rVV10 run on ScSb2Se2S2Br [C2/m], [010] axis strained uniaxially by +1% finished: min. optical phonon freq. at Γ (imag. as negative) = 45.81 cm-1
DFT (PBEsol) run on SnTl2Te [I-42d] finished: min. optical phonon freq. at Γ (imag. as negative) = 14.35 cm-1